DFT results

When an In atom (neighbours O at 2.05, 2.10, 2.13, 2.18 and 2.28 Å; nearest metal Zn at 3.01 Å; 4.69 Å from the defect) at an O vacancy (charge +1; the missing O was bonded to 3 In and 1 Zn; nearest metals Zn at 1.8 Å, In at 2.2 Å, In at 2.4 Å, In at 2.5 Å and Zn at 3.0 Å) in InGaZnO4 (amorphous) is calculated with HSE06 on r²SCAN geometries (remark: a learned potential made the glass; this form is never the stable one in HSE06), the spin-up minus spin-down s-electron count in the atomic PAW sphere is 0.002 electrons, the p-projected spin density integrated over the atomic PAW sphere is 0.001 electrons and the atomic d spin population ρ_d within the PAW radius is 0.001 electrons.